r2SCAN meta-GGA predicts that a Zn atom (bonded to 5 O; to 4 O without the defect; 3.99 Å from the defect) at an O vacancy (charge 0; the missing O was bonded to 3 In and 1 Ga; nearest metals In at 2.2 Å, Ga at 2.2 Å, In at 2.4 Å, In at 2.8 Å and In at 3.0 Å) in underdense amorphous InGaZnO4 of density 5.53 g/cm³ (remark: not checked against measurements; a learned potential made the glass; with the core hole its sign may differ) has a Zn 1s binding energy shift without final-state effects, relative to the Zn average in the defect-free film of -0.19 eV and an initial-state Zn 1s core-level binding energy shift relative to the same atom in the defect-free structure of -0.04 eV.